formula & space group & case & functional & remark & result \\
\hline
Ag1 Cu1 La2 Si2 & P-6m2 & Cd at the Ag position, 1 in 4 & PBE+D3 & doubtful: it includes the strain energy of another functional's geometry & substitution energy 0.27 eV \\
Hg2SSe & P3m1 & (11-20) surface, 8.7 Å film & HSE03 & - & computed band gap 1.44 eV \\
Al2 C3 Zr5 & C2/m & - & PBEsol & - & length of lattice vector a 5.718 Å; lattice parameter b 3.301 Å; lattice parameter c 17.25 Å \\
half-Heusler LuNiSb & F-43m & - & HSE06 & - & computed maximum bandgap in the neighbourhood of the Fermi energy 0.380 eV; computed HOMO-LUMO gap 0.380 eV \\
c-BP & - & (110)-oriented surface, 11.3 Å film & r2SCAN+rVV10 & - & γ_surf 2.33 J/m^2 \\
Ca1 Fe1 Mn1 P2 & I-4m2 & (100)-oriented surface, 7.6 Å film & PBEsol & doubtful & E_vac − E_F 4.14 eV \\
ordered Cd0.2Hg0.8S & R3m & (11-20)-oriented surface, 4.1 Å film & PBEsol & - & ionisation energy 5.58 eV \\
ordered W0.5Mo0.5Se2 & P-6m2 & neutral W vacancy defect, 24-atom cell, from the pure elements & PBE & doubtful: it includes the strain energy of another functional's geometry & formation enthalpy 4.48 eV \\